Q: What does PBEsol give for tetragonal BaZnSnAs in I4/mmm, #139?
A: The phonon-limited resistivity at 300 K along the best direction, with spin-orbit coupling is 24.40 μΩ cm, the ratio of the highest to the lowest resistivity by direction, with spin-orbit coupling is 32.64, the phonon-limited resistivity at 77 K by Ziman's formula, with spin-orbit coupling is 8.01 μΩ cm, the rise of the phonon-limited resistivity with temperature at 300 K, with spin-orbit coupling is 0.341 % per K, the Drude lifetime of the electrons at 300 K, with spin-orbit coupling is 6.7 fs and the plasma energy in PBEsol, with spin-orbit coupling is 4.50 eV.

Task: estimate the PBEsol result for cubic ScRh<sub>2</sub>In in Fm-3m, #225.
Answer: phonon-limited resistivity at 300 K along the best direction, with spin-orbit coupling 9.13 μΩ cm, ratio of the highest to the lowest resistivity by direction, with spin-orbit coupling 1.00, phonon-limited resistivity at 77 K by Ziman's formula, with spin-orbit coupling 1.38 μΩ cm, rise of the phonon-limited resistivity with temperature at 300 K, with spin-orbit coupling 0.364 % per K, Drude lifetime of the electrons at 300 K, with spin-orbit coupling 57.4 fs and plasma energy in PBEsol, with spin-orbit coupling 3.06 eV

Task: estimate the PBEsol result for cubic K<sub>3</sub>Tc<sub>4</sub>O<sub>12</sub> in Im-3m, #229.
Answer: phonon-limited resistivity at 300 K along the best direction, with spin-orbit coupling 6.10 μΩ cm, ratio of the highest to the lowest resistivity by direction, with spin-orbit coupling 1.00, phonon-limited resistivity at 77 K by Ziman's formula, with spin-orbit coupling 0.25 μΩ cm, rise of the phonon-limited resistivity with temperature at 300 K, with spin-orbit coupling 0.536 % per K, Drude lifetime of the electrons at 300 K, with spin-orbit coupling 27.8 fs and plasma energy in PBEsol, with spin-orbit coupling 5.37 eV

Q: What does PBEsol give for HfZrOs2 in Fm-3m?
A: The phonon-limited resistivity at 300 K along the best direction, with spin-orbit coupling is 4.77 μΩ cm, the ratio of the highest to the lowest resistivity by direction, with spin-orbit coupling is 1.00, the phonon-limited resistivity at 77 K by Ziman's formula, with spin-orbit coupling is 0.66 μΩ cm, the rise of the phonon-limited resistivity with temperature at 300 K, with spin-orbit coupling is 0.367 % per K, the Drude lifetime of the electrons at 300 K, with spin-orbit coupling is 52.8 fs and the plasma energy in PBEsol, with spin-orbit coupling is 4.41 eV.

Q: What does PBEsol give for Hf<sub>2</sub>TlC MAX phase?
A: The phonon-limited resistivity at 300 K along the best direction, with spin-orbit coupling is 8.76 μΩ cm, the ratio of the highest to the lowest resistivity by direction, with spin-orbit coupling is 7.94, the phonon-limited resistivity at 77 K by Ziman's formula, with spin-orbit coupling is 2.00 μΩ cm, the rise of the phonon-limited resistivity with temperature at 300 K, with spin-orbit coupling is 0.383 % per K, the Drude lifetime of the electrons at 300 K, with spin-orbit coupling is 25.8 fs and the plasma energy in PBEsol, with spin-orbit coupling is 3.92 eV.